DFT results

crystal & case & method & remark & average ion-clamped dielectric constant ε∞ \\
\hline
tetragonal Hf0.5Zr0.5O2 in P42/nmc with La at 12.5% and Ge at 6.25% of the cation sites and O vacancies at 3.12% of the O sites for charge neutrality & fully relaxed Hf13Zr13La4Ge2O62 supercell, one special quasi-random structure & LDA & not checked against measurements; the tetragonal cell is distorted, and is tetragonal only on average & 5.22 \\
monoclinic ZrO2, space group P21/c, doped with praseodymium (6.25% of cation sites) and containing 1.56% compensating oxygen vacancies & fully relaxed Zr30Pr2O63 supercell, one special quasi-random structure & HSE06 & not checked against measurements & 4.47 \\
tellurium-doped ZrO2 in the polar Pca2_1 phase, Te on 12.5% of cation sites & fully relaxed Zr28Te4O64 supercell, one special quasi-random structure & r2SCAN & not checked against measurements & 5.27 \\
t-ZrO2:Zn (P42/nmc) with 6.25% Zn on the cation sublattice and 3.12% charge-compensating V_O on the O sublattice & fully relaxed Zr30Zn2O62 supercell, one special quasi-random structure & PBEsol & not checked against measurements & 5.46 \\
tetragonal (P42/nmc) ZrO2 with La on 12.5% of the cation sites and Ta on 12.5% of the cation sites & stress-free, one quasi-random Zr24La4Ta4O64 cell & PBEsol & not checked against measurements; the tetragonal cell is distorted, and is tetragonal only on average & 5.53 \\
t-Hf0.5Zr0.5O2:Be (P42/nmc) with 3.12% Be on the cation sublattice and 1.56% charge-compensating V_O on the O sublattice & epitaxial constraint: polar phase (001), biaxial strain 0%, orientation of lowest energy for this phase, 1 SQS, Zr16Hf15BeO63 & PBEsol & not checked against measurements; the tetragonal cell is distorted, and is tetragonal only on average & 5.23 \\
monoclinic (P21/c) HfO2 with Al on 12.5% of the cation sites and compensating vacancies on 3.12% of the O sites, with the dopants filling adjacent cation planes in turn, normal to the polar phase's c axis & stress-free, Hf28Al4O62 cell & HSE06 & not checked against measurements & 4.08 \\
t-HfO2:Sc (P42/nmc) with 12.5% Sc on the cation sublattice and 3.12% charge-compensating V_O on the O sublattice & fully relaxed Hf28Sc4O62 supercell, one special quasi-random structure & r2SCAN+rVV10 & not checked against measurements; the tetragonal cell is distorted, and is tetragonal only on average & 4.69 \\